Ag3Al (11-20) (P-6m2) (7.2 Å slab) was studied in HSE (remark: doubtful: it includes the strain energy of another functional's geometry), where its specific surface energy equals 0.93 J m⁻².
CdZn2Te3 (0 1 0) (Imm2) (13.2 Å slab) was studied in PET-OMat-S (machine-learned potential), where its specific surface energy equals 0.23 J m⁻².
Within PET-OMat-S (machine-learned potential), RhNi3Si2 (1 1 0) (Pmc2_1) (9.6 Å slab) is found to have a specific surface energy of 2.29 J m⁻².
Within r²SCAN, K2NaCdF6 (1 0 0) (I4/m) (6.0 Å slab) is found to have a specific surface energy of 0.42 J m⁻².
Within r²SCAN, Y5Au4Al (1 0 1) (P4/mmm) (3.5 Å slab) is found to have a specific surface energy of 1.36 J m⁻².
Within GGA-PBEsol, In3Se2 (1 0 0) (Fdd2) (9.1 Å slab) is found to have a specific surface energy of 0.36 J m⁻².
Within HSE, NaFeH3 (11-20) (P6_3/mmc) (5.0 Å slab) (remark: doubtful: it includes the strain energy of another functional's geometry) is found to have a specific surface energy of 0.02 J m⁻².
The (100) surface of Pd7BiTe2 (I4/mmm) (6.5 Å film) was studied in HSE (remark: doubtful: it includes the strain energy of another functional's geometry), where its specific surface energy equals 0.65 J m⁻².
Co2AgCu (11-20) (R-3m) (6.5 Å slab) was studied in r²SCAN, where its specific surface energy equals 1.47 J m⁻².
YSc4 (1 1 0) (I4/m) (10.4 Å slab) was studied in WC (remark: doubtful: it includes the strain energy of another functional's geometry), where its specific surface energy equals 1.32 J m⁻².
Within r²SCAN, TaRuCoZn (1 1 0) (F-43m) (16.9 Å slab) is found to have a specific surface energy of 2.68 J m⁻².
Within r²SCAN, Ag3Zn3Ga2 (0 1 0) (C2/m) (6.8 Å slab) is found to have a specific surface energy of 0.86 J m⁻².
GeSi5C2 (11-20) (P3m1) (5.0 Å slab) was studied in PET-OMAD-S (machine-learned potential), where its specific surface energy equals 0.92 J m⁻².
Within GGA-PBEsol, Ti6C3N2 (1 1 0) (C2/m) (13.0 Å slab) is found to have a specific surface energy of 3.00 J m⁻².
Within SevenNet-l3i5 (machine-learned potential), Nb6CP2 (1 1 0) (C2/m) (6.3 Å slab) is found to have a specific surface energy of 2.43 J m⁻².
Mg3WRh4 (1 0 0) (I4/mmm) (6.5 Å slab) was studied in HSE (remark: doubtful: it includes the strain energy of another functional's geometry), where its specific surface energy equals 1.96 J m⁻².
The (001) surface of Ti2Nb3N5 (C2/m) (19.4 Å film) was studied in HSE (remark: doubtful: it includes the strain energy of another functional's geometry), where its specific surface energy equals 1.79 J m⁻².
In3AlN3P (11-20) (P3m1) (7.1 Å slab) was studied in HSE (remark: doubtful: it includes the strain energy of another functional's geometry), where its specific surface energy equals 0.55 J m⁻².
Rh5In6 (0 0 1) (Immm) (20.3 Å slab) was studied in r²SCAN, where its specific surface energy equals 1.13 J m⁻².
Hf3ZrPd2 (1 1 0) (P4mm) (9.3 Å slab) was studied in N12-SX (remark: doubtful: it includes the strain energy of another functional's geometry), where its specific surface energy equals 2.04 J m⁻².
Within r²SCAN, the (110) surface of Y2ZrAs3 (I4/mmm) (11.3 Å film) is found to have a specific surface energy of 0.67 J m⁻².
Within GGA-PBEsol, V3CoNi2 (1 1 0) (P4/mmm) (5.3 Å slab) is found to have a specific surface energy of 2.96 J m⁻².
The (100) surface of CsRbBr2F2 (I4mm) (8.3 Å film) was studied in r2SCAN+D3(BJ), where its specific surface energy equals 0.34 J m⁻².
The (100) surface of Bi3Sb2Te2 (C2/m) (21.6 Å film) was studied in GGA-PBEsol, where its specific surface energy equals 0.26 J m⁻².
The (001) surface of HfRhSi (Pnma) (11.1 Å film) was studied in DFT-LDA (remark: doubtful: it includes the strain energy of another functional's geometry), where its specific surface energy equals 2.95 J m⁻².
Pd5Zn4Al (1 1 0) (P4/mmm) (8.8 Å slab) was studied in BEEF-vdW (remark: doubtful: it includes the strain energy of another functional's geometry), where its specific surface energy equals 1.10 J m⁻².
V2IrTe6 (0 1 0) (C2/m) (5.9 Å slab) was studied in MACE-MPA-0 (machine-learned potential), where its specific surface energy equals 0.55 J m⁻².
Within GGA-PBEsol, the (100) surface of MnPd10 (C2/m) (13.4 Å film) is found to have a specific surface energy of 2.00 J m⁻².
Rh4PtGa5 (1 1 0) (P4/mmm) (4.1 Å slab) was studied in HSE (remark: doubtful: it includes the strain energy of another functional's geometry), where its specific surface energy equals 1.56 J m⁻².
NiCu2Sn4 (0 0 1) (C2/m) (5.1 Å slab) was studied in DFT-LDA (remark: doubtful: it includes the strain energy of another functional's geometry), where its specific surface energy equals 0.99 J m⁻².
The (010) surface of GaAl2N3 (Cc) (4.7 Å film) was studied in SevenNet-0 (machine-learned potential), where its specific surface energy equals 1.94 J m⁻².
The (10-10) surface of Ti2TaCu6 (P6/mmm) (12.6 Å film) was studied in DFT-LDA (remark: doubtful: it includes the strain energy of another functional's geometry), where its specific surface energy equals 2.85 J m⁻².